HSE06 ΔSCF on r²SCAN+rVV10 geometries run on fluorinated monoclinic HfO2(-111), with 18.3 F per nm², surface F atom (bonded to Hf; 0.5 Å below the adsorbate-free surface's top heavy atom; one of 2 alike) beside reacted SF4 (split into F3S (with no bond to the surface) and F (on Hf)), coverage 0.76 per nm² (remark: its lab check passed, but had no case like this; the surface is metastable, as it has a lower form; other products may be lower) finished: F 1s BE (vs. E_vac of the adsorbate-free surface, one-point calibration to experiment) = 691.23 eV
HSE06 ΔSCF on r²SCAN+rVV10 geometries run on fluorine-passivated Si(100)-2×1 surface with a single F on every dimer atom, surface F atom (bonded to Si of the adsorbate; 0.2 Å below the adsorbate-free surface's top heavy atom) beside reacted SiH3(NMe2) (split into C2H8FNSi (with F from the slab, with no bond to the surface) and H (on Si)), coverage 0.85 per nm² (remark: its lab check passed, but had no case like this; other products may be lower) finished: F 1s BE (vs. E_vac of the adsorbate-free surface, one-point calibration to experiment) = 691.55 eV